Calculated properties

At the rVV10 level, CS2 (space group P4_2/mnm) shows a cell volume per atom of 25.8 Å3/atom.